{"formula": "vanadium mononitride (VN)", "sg": "P-6m2, no. 187", "case": "point defect Fe_V", "xc": "r2SCAN", "q_Bader(Fe) [e]": 0.96, "μ(Fe) [Bohr magnetons]": 2.67, "defect relaxation volume [Å^3]": 0.2, "shortest Fe-N interatomic distance [Å]": 2.11, "shortest Fe-V interatomic distance [Å]": 2.61}
{"formula": "molybdenum monocarbide (MoC)", "sg": "P-6m2, no. 187", "case": "Fe diffusion by exchange with a vacancy, replacing carbon, with a carbon-site vacancy as its partner", "xc": "r2SCAN", "QB(Fe, TS) from Bader charge analysis [e]": -0.42, "local magnetic moment on Fe in the transition state [Bohr magnetons]": 0.99, "relaxation volume at the saddle point [Å^3]": 9.7, "d_min(Fe-C) at the TS [Å]": 2.09, "d_min(Fe-Mo) at the TS [Å]": 2.22}
{"formula": "ruthenium metal (Ru)", "sg": "P63/mmc, no. 194", "case": "cleavage fracture on a (0001) plane decorated with Fe_Ru substitutional defects, 3.95 Fe atoms/nm² (1 per 4 primitive surface cells), charge-neutral supercell, cleaved between atomic layers 2.13 Å apart, Fe on the relaxed cleavage surface", "xc": "r2SCAN", "q_Bader(Fe) [e]": 0.47, "shortest Fe-Ru interatomic distance [Å]": 2.59, "z(Fe) − z(topmost host atom) [Å]": 0.03, "μ(Fe) [Bohr magnetons]": 3.12}
{"formula": "tungsten carbide (WC)", "sg": "P-6m2, no. 187", "case": "Fe diffusing interstitially", "xc": "r2SCAN", "Q_Bader(Fe), lowest-energy state [e]": -0.13, "m_Fe, lowest-energy state [Bohr magnetons]": 0.84, "relaxation volume in the lowest-energy state [Å^3]": 13.6, "d_min(Fe-C) in the lowest-energy configuration [Å]": 1.84, "d_min(Fe-W) in the lowest-energy configuration [Å]": 2.32}